DFT results

monoclinic Fr₂Hg₂F₇ (C2/m); DFT-r2SCAN; Hg 5d contribution to N(EF) in states per eV per Hg atom 0.53; F 2p contribution to N(EF) in states per eV per F atom 0.29
CuTaNbS4 (P3m1); r2SCAN+rVV10; Cu 3d contribution to N(EF) in states per eV per Cu atom 0.081; Ta 5d contribution to N(EF) in states per eV per Ta atom 1.03; Nb 4d contribution to N(EF) in states per eV per Nb atom 0.59; S 3p contribution to N(EF) in states per eV per S atom 0.11
monoclinic NiCu₄Au (C2/m); DFT-r2SCAN; Ni 3d contribution to N(EF) in states per eV per Ni atom 0.74; Cu 3d contribution to N(EF) in states per eV per Cu atom 0.13; Au 5d contribution to N(EF) in states per eV per Au atom 0.097
Co4Al13 (C2/m); DFT-r2SCAN; Co 3d contribution to N(EF) in states per eV per Co atom 0.36; Al 3p contribution to N(EF) in states per eV per Al atom 0.13
orthorhombic Cr₂Ni₆Rh (Fmmm); DFT-r2SCAN; Cr 3d contribution to N(EF) in states per eV per Cr atom 1.08; Ni 3d contribution to N(EF) in states per eV per Ni atom 0.91; Rh 4d contribution to N(EF) in states per eV per Rh atom 1.14
tetragonal Hf₄NiCu (P4/mmm); DFT-r2SCAN; Hf 5d contribution to N(EF) in states per eV per Hf atom 0.57; Ni 3d contribution to N(EF) in states per eV per Ni atom 0.67; Cu 3d contribution to N(EF) in states per eV per Cu atom 0.10
orthorhombic BaNiSn₂ (Cmmm); DFT-r2SCAN; Ba 5d contribution to N(EF) in states per eV per Ba atom 0.53; Ni 3d contribution to N(EF) in states per eV per Ni atom 0.70; Sn 5s contribution to N(EF) in states per eV per Sn atom 0.065; Sn 5p contribution to N(EF) in states per eV per Sn atom 0.43
monoclinic SrPd₂In₃ (C2/m); DFT-r2SCAN; Sr 4d contribution to N(EF) in states per eV per Sr atom 0.39; Pd 4d contribution to N(EF) in states per eV per Pd atom 0.19; In 5s contribution to N(EF) in states per eV per In atom 0.055; In 5p contribution to N(EF) in states per eV per In atom 0.45
orthorhombic La₃InGe (Fmmm); DFT-r2SCAN; La 5d contribution to N(EF) in states per eV per La atom 0.74; La 4f contribution to N(EF) in states per eV per La atom 0.098; In 5s contribution to N(EF) in states per eV per In atom 0.030; In 5p contribution to N(EF) in states per eV per In atom 0.35; Ge 4s contribution to N(EF) in states per eV per Ge atom 0.015; Ge 4p contribution to N(EF) in states per eV per Ge atom 0.22
tetragonal ScNbGe (I4/mmm); DFT-r2SCAN; Sc 3d contribution to N(EF) in states per eV per Sc atom 0.84; Nb 4d contribution to N(EF) in states per eV per Nb atom 0.88; Ge 4s contribution to N(EF) in states per eV per Ge atom 0.010; Ge 4p contribution to N(EF) in states per eV per Ge atom 0.27
tetragonal SrMgIn₂Al (I-4m2); DFT-r2SCAN; Sr 4d contribution to N(EF) in states per eV per Sr atom 0.26; In 5s contribution to N(EF) in states per eV per In atom 0.023; In 5p contribution to N(EF) in states per eV per In atom 0.29; Al 3p contribution to N(EF) in states per eV per Al atom 0.12
tetragonal BaPd₂GaSn (P4/nmm); DFT-r2SCAN; Ba 5d contribution to N(EF) in states per eV per Ba atom 0.37; Pd 4d contribution to N(EF) in states per eV per Pd atom 0.19; Ga 4s contribution to N(EF) in states per eV per Ga atom 0.063; Ga 4p contribution to N(EF) in states per eV per Ga atom 0.45; Sn 5s contribution to N(EF) in states per eV per Sn atom 0.053; Sn 5p contribution to N(EF) in states per eV per Sn atom 0.50
tetragonal ScGaGe₂ (I4/mmm); DFT-r2SCAN; Sc 3d contribution to N(EF) in states per eV per Sc atom 0.45; Ga 4s contribution to N(EF) in states per eV per Ga atom 0.050; Ga 4p contribution to N(EF) in states per eV per Ga atom 0.17; Ge 4s contribution to N(EF) in states per eV per Ge atom 0.064; Ge 4p contribution to N(EF) in states per eV per Ge atom 0.22
tetragonal Mg₅Cu₃ (P4/mmm); DFT-r2SCAN; Cu 3d contribution to N(EF) in states per eV per Cu atom 0.045
Y3MgN (R-3c); DFT-r2SCAN; Y 4d contribution to N(EF) in states per eV per Y atom 0.68; N 2p contribution to N(EF) in states per eV per N atom 0.017
TiPd5Pt6 (Immm); DFT-r2SCAN; Ti 3d contribution to N(EF) in states per eV per Ti atom 0.39; Pd 4d contribution to N(EF) in states per eV per Pd atom 1.14; Pt 5d contribution to N(EF) in states per eV per Pt atom 1.17
Zr2CoPdZn (P21/m); DFT-r2SCAN; Zr 4d contribution to N(EF) in states per eV per Zr atom 0.74; Co 3d contribution to N(EF) in states per eV per Co atom 0.45; Pd 4d contribution to N(EF) in states per eV per Pd atom 0.13; Zn 3d contribution to N(EF) in states per eV per Zn atom 0.008
tetragonal Ca₂Ir₃PdGe₄ (P-4m2); DFT-r2SCAN; Ca 3d contribution to N(EF) in states per eV per Ca atom 0.44; Ir 5d contribution to N(EF) in states per eV per Ir atom 0.63; Pd 4d contribution to N(EF) in states per eV per Pd atom 0.35; Ge 4s contribution to N(EF) in states per eV per Ge atom 0.054; Ge 4p contribution to N(EF) in states per eV per Ge atom 0.47
IrAuIn3 (P2); DFT-r2SCAN; Ir 5d contribution to N(EF) in states per eV per Ir atom 0.34; Au 5d contribution to N(EF) in states per eV per Au atom 0.060; In 5s contribution to N(EF) in states per eV per In atom 0.064; In 5p contribution to N(EF) in states per eV per In atom 0.29
antiperovskite Mn3PdN (Pm-3m); DFT-r2SCAN; Mn 3d contribution to N(EF) in states per eV per Mn atom 0.43; Pd 4d contribution to N(EF) in states per eV per Pd atom 0.15; N 2p contribution to N(EF) in states per eV per N atom 0.058
tetragonal CrFeIr₆ (P4/mmm); DFT-r2SCAN; Cr 3d contribution to N(EF) in states per eV per Cr atom 0.89; Fe 3d contribution to N(EF) in states per eV per Fe atom 0.60; Ir 5d contribution to N(EF) in states per eV per Ir atom 0.71
orthorhombic BaNi₅Ge₂ (Immm); DFT-r2SCAN; Ba 5d contribution to N(EF) in states per eV per Ba atom 0.51; Ni 3d contribution to N(EF) in states per eV per Ni atom 0.60; Ge 4s contribution to N(EF) in states per eV per Ge atom 0.028; Ge 4p contribution to N(EF) in states per eV per Ge atom 0.49
rhombohedral BaLaMg₁₇ (R3m); DFT-r2SCAN; Ba 5d contribution to N(EF) in states per eV per Ba atom 1.33; La 5d contribution to N(EF) in states per eV per La atom 1.43; La 4f contribution to N(EF) in states per eV per La atom 0.12
orthorhombic Pd₂Ge (Pnma); DFT-r2SCAN; Pd 4d contribution to N(EF) in states per eV per Pd atom 0.11; Ge 4s contribution to N(EF) in states per eV per Ge atom 0.047; Ge 4p contribution to N(EF) in states per eV per Ge atom 0.25